DFT results

r2SCAN+rVV10 run on α-cristobalite SiO2(101) with 4.9 single silanols per nm², reaction O-AsCl2* + H2O → O-AsCl(OH)* + HCl (co-reactant's ligand exchange; following O-H* + AsCl3 → O-AsCl2* + HCl; the grafted As is bonded to one O of the surface), 1.63 nm² cell (remark: not checked against measurements) finished: binding energy of the reactant to the surface (negative if bound) = -0.79 eV, E_rxn (non-interacting reactants to non-interacting products) = 0.26 eV, overall reaction energy at the most favourable site found (isolated reactants → isolated products) = 0.01 eV, energy of the adsorbed products relative to the separated reactants, prior to desorption = -0.11 eV, E_des of the gas-phase product = 0.38 eV
HSE06-D3(BJ)//r2SCAN+rVV10 run on (100) silicon with a 2×1 dimer reconstruction and every dimer atom singly F-terminated, etch step Cl2(g) → Cl (on a further Si and a further Si) + Cl (on the site's own Si), with the surface's Si-Si parted (the first reaction of Cl2 near the Si-Si back bond of (*Si)2SiF2; once the site has reacted with 1 F2), 1.18 nm² surface cell (remark: not checked against measurements) finished: adsorption energy ΔE_ads of the unreacted species (more negative = more strongly bound) = -0.21 eV, energy change on forming the product from the separated reactants = -1.13 eV